Computed values

one aluminum atom on an unsupported, defect-free monolayer of 1T-ZrS2 | HSE06+rVV10 on r2SCAN+rVV10 geometries (remark: not checked against measurements; may not be converged) | barrier to cross the sheet from its most stable binding site 2.99 eV
amorphous In-Ga oxide (In:Ga = 1:2), O atom (bonded to 3 In and 1 Ga; 3.24 Å from the defect) at an O vacancy holding one H (charge +1; as H on metal; the missing O was bonded to 1 In and 2 Ga; nearest metals Ga at 1.7 Å, In at 2.2 Å, Ga at 2.4 Å, In at 3.2 Å and Ga at 3.6 Å) | HSE06 on r2SCAN geometries (remark: such values missed their lab check; a learned potential made the glass) | ¹⁷O QCC (C_Q) 2.94 MHz
a-InGaO (In:Ga = 2:1), O atom (bonded to 3 In and 1 Ga at 1.90 to 2.39 Å), undefected host, quenched structure no. 8 | r2SCAN (remark: such values missed their lab check; a learned potential made the glass) | ¹⁷O QCC (C_Q) -3.40 MHz | η (EFG) 0.50
gaseous Mo(O2CH)2, name: bis(formato)molybdenum | G0W0@ωB97X-D3(BJ)//ωB97X-D3(BJ) (remark: not checked against measurements) | electron binding energy of occupied level 13, numbered downward from the highest with degenerate levels taken together 17.4 eV | electron binding energy of occupied level 14, numbered downward from the highest with degenerate levels taken together 20.7 eV | electron binding energy of occupied level 15, numbered downward from the highest with degenerate levels taken together 30.9 eV | electron binding energy of occupied level 16, numbered downward from the highest with degenerate levels taken together 33.9 eV
gaseous IrO(Me-amd)(CO), Me-amd: N,N'-dimethylacetamidinate | PBE0-D3(BJ)//ωB97X-D3(BJ) (remark: the singlet is spin-contaminated, so the true gap may be twice this; strong spin-orbit coupling is left out) | ΔE(triplet → singlet) 24.2 kJ mol⁻¹
Co at the Rh(111)/bilayer graphene coincidence interface, one solute per 0.81 nm² of interface, 13:16 surface-cell match, rotation angle 13.9°, graphene under -1.6% and -1.6% in-plane strain | rev-vdW-DF2 (remark: not checked against measurements; an idealized interface, with no sites tried inside the graphene) | minimum segregation energy over all sites, relative to a substitutional site in bulk Rh (negative if bound) -0.18 eV
platinum (Pt) (space group No. 225), tin–vacancy pair, at the global minimum of its migration energy profile | PBEsol (remark: this method missed its lab check) | relaxation volume ΔV_rel -2.7 Å^3
zero-bias junction of FE Hf0.5Zr0.5O2(001) (Pca2_1) with Ta-terminated TaN(111) on both sides, film thickness 10 cation planes, ordered cation arrangement, misfit strain taken up by rock-salt TaN, sharp interfaces, no domain walls, P measured from cubic fluorite | r2SCAN+rVV10 (remark: not checked against measurements; an electrode reconstructed) | zero-field OOP polarization of the mid-film geometry (ref. cubic fluorite) 60.2 μC/cm2 | electric displacement field at the center of the film 61.8 μC/cm2 | perpendicular strain ε_⊥ at the centre of the film, measured from bulk with the same in-plane lattice -0.2 %
Mo migration along the Σ5 (210)[001] symmetric tilt grain boundary in fcc Ir | PBEsol (remark: the same calculation in r2SCAN missed its lab check) | energy penalty for substitutional occupancy by Mo relative to its most stable state there 0.00 eV | substitutional molybdenum–iridium vacancy pair energy relative to the most stable molybdenum state there 1.36 eV | excess energy of interstitial or interstitialcy Mo over the most favorable Mo state there 1.91 eV
A-lanthanum(III) oxide, carbon-for-oxygen substitution, charge 0, spin 1, on the O site with 6 La at a mean 2.73 Å, about C2h symmetry, nucleus: La with 6 O at 2.34 to 2.76 Å and 1 C at 2.79 Å, 2.79 Å from the atom with the most spin, mean of 4 alike | r2SCAN on HSE06 geometries (remark: the isotropic part lacks core polarization) | ¹³⁹La Fermi contact hyperfine coupling 51.8 MHz | anisotropic ¹³⁹La hyperfine coupling constant b (A∥ = a + 2b) 14.1 MHz
a regular Si-O bond near the interface of amorphous HfO2 on amorphous SiO2, 1.3 Å into the amorphous SiO2 from interface 1, total charge 0, reaction: among the atoms of Si-O + NH3, a step that breaks Hf-O, Hf-O, Si-O, Si-N and N-H and forms Si-N and O-H | HISS (remark: one path at one site in one model; may include a change elsewhere in the stack; not checked against measurements) | energy of the initial state with respect to the neutral site plus free NH3 0.37 eV | energy of the final state with respect to the neutral site plus free NH3 0.73 eV
short-circuited Pt/o-Hf0.5Zr0.5O2/Pt heterostructure (polar Pca2_1 phase, all layers (111)-oriented), 6 cation planes thick, ordered alloy, fcc Pt strained to fit the film, abrupt single-domain model, polarization counted from cubic fluorite, with 1/2 O removed and 1/2 N added for each outermost cation at its top interface | TASK on r2SCAN+rVV10 geometries (remark: not checked against measurements; an electrode reconstructed; such voltages were far off in lab checks, mostly with the wrong sign) | built-in bias from the top-minus-bottom electron barrier difference at zero electric displacement -0.27 V
gas-phase dissociative electron attachment e⁻ + HfCl3(hmds) → HfCl2(hmds) + Cl⁻, hmds: bis(trimethylsilyl)amido | r2SCAN-D4//ωB97X-D3(BJ) (remark: not checked against measurements) | thermodynamic energy threshold E_thr at 0 K 1.66 eV
rhenium (Re) (space group No. 194), suspended 0.64 nm diameter [2-1-10]-oriented nanowire, 6 atoms per unit cell, T = 300 K, transport along the wire axis | r2SCAN (remark: not checked against measurements) | G_ball (ΔE_F = -0.2 eV) 5.03 G₀ | G_ball (ΔE_F = -0.1 eV) 5.01 G₀ | G_ball (ΔE_F = +0.1 eV) 5.37 G₀ | G_ball (ΔE_F = +0.2 eV) 5.12 G₀
the gas-phase oxidative addition Ru(CH2CHCHCH2)(CO)2 + HBr → RuH(CH2CHCHCH2)Br(CO)2 | collision theory for hard spheres 5 Å across (remark: not checked against measurements; no saddle was found, and the real rate may be far lower; may be far slower at low pressure) | log10 rate constant (upper bound, cm3 molecule-1 s-1, 100 °C, high-P limit) -9.5 | log10 rate constant (upper bound, cm3 molecule-1 s-1, 200 °C, high-P limit) -9.5 | log10 rate constant (upper bound, cm3 molecule-1 s-1, 300 °C, high-P limit) -9.4 | log10 rate constant (upper bound, cm3 molecule-1 s-1, 400 °C, high-P limit) -9.4
CdSe (space group P63mc), Al on Cd's site at the I2 stacking fault on (0001), charge +1 | r2SCAN (VASP) | net atomic charge of Al from Bader analysis, site nearest the fault plane 2.2 e | d_min(Al–Se) at the site closest to the fault plane 2.427 Å | Al off-site displacement (site nearest the fault plane) 0.01 Å | Q_Bader(Al), far from the fault 2.2 e | distance from Al to its nearest Se neighbor in the bulk-like region far from the fault 2.431 Å | off-center displacement of Al far from the fault 0.00 Å
substitutional In on an Hf site near the amorphous HfO2/amorphous In2O3 interface, 0.4 Å deep in the a-HfO2 layer measured from interface 1, bonded to 6 O | TASK (remark: one site in one model; shallow levels aren't counted) | stable charge state at the a-In2O3 VBM 1 e | q at E_F = E_CBM of amorphous In2O3 -1 e
monoclinic HfO2 (space group P21/c), Ti on Hf's site next to interstitial N, net spin 0 μB at charge +1 and 1 μB at charge 0, in a metastable form at charge 0 | HSE06 (remark: one charge is never the lowest (negative U); such values missed their lab check) | full width at half maximum of the emission band at 0 K for electron capture at charge +1 0.55 eV
second transition state of water attack on the SiO2 model cluster Si(OSiH3)(OH)2-OSiH3 in aqueous solution (Si–O cleavage pathway), no further explicit waters, etchant at 1 mol/L, associative path; at this point: Si-O breaks and H transfer | B3LYP-D4/C-PCM | Si-O bond distance (bond to the leaving group) 1.958 Å | magnitude of the imaginary vibrational frequency 1251 cm-1
VN (space group P-6m2), Ti migration by the interstitial mechanism | RPBE on r2SCAN geometries (remark: not checked against measurements) | E_int − E_min, with E_int for the true interstitial and E_min for the lowest-energy form, on a host site 1.28 eV
bulk LiF (space group Fm-3m), etch reaction LiF(s) + Hdmae(g) → Li(dmae)(g) + HF(g) (dmae = 2-dimethylaminoethoxide) | rev-vdW-DF2//r2SCAN+rVV10 (remark: only r2SCAN+rVV10 has a lab check's verdict) | overall reaction energy per removed atom 3.10 eV
antipolar orthorhombic (Pbca) HfO2 doped with 6.25 cat.% La, charge-compensated by oxygen vacancies on 1.56% of the O sites, coherent with the (111) plane of the polar phase at -1% biaxial strain, in its own most stable orientation, one SQS supercell (Hf30La2O63) | HSE06 on r2SCAN+rVV10 geometries (remark: not checked against measurements) | calculated bandgap energy (counting any defect levels) 5.10 eV
a shorted capacitor of polar (Pca21) Hf0.5Zr0.5O2 (001) between W(110) electrodes, 8 cation planes thick, ordered alloy, bcc W strained to fit the film, single domain, polarization counted from cubic fluorite, with Ga in place of all the outermost cations and 1/2 O removed for each outermost cation at its top interface, polarized away from the top interface, planes counted from the interface that the polarization points away from | r2SCAN+rVV10 (remark: not checked against measurements; an interface reacted) | out-of-plane component of the cation–anion relative polar displacement for cation layer 2 0.28 Å | out-of-plane component of the cation–anion relative polar displacement for cation layer 3 0.24 Å | out-of-plane component of the cation–anion relative polar displacement for cation layer 4 0.25 Å | out-of-plane component of the cation–anion relative polar displacement for cation layer 5 0.26 Å | out-of-plane component of the cation–anion relative polar displacement for cation layer 6 0.26 Å | out-of-plane component of the cation–anion relative polar displacement for cation layer 7 0.26 Å
hexagonal gallium mononitride, iron-for-gallium substitution adjacent to a lithium-for-gallium substitution, charge -2, spin 5/2, about Cs symmetry, nucleus: Ga with 4 N at 1.88 to 1.98 Å, 3.15 Å from the atom with the most spin, mean of 2 alike | HSE06 (remark: the isotropic part lacks core polarization) | ⁶⁹Ga A-tensor eigenvalue of least magnitude 4.71 MHz | gallium-69 hyperfine parameter along the principal axis of second-strongest coupling 5.38 MHz | largest-magnitude principal value of the ⁶⁹Ga hyperfine tensor 7.56 MHz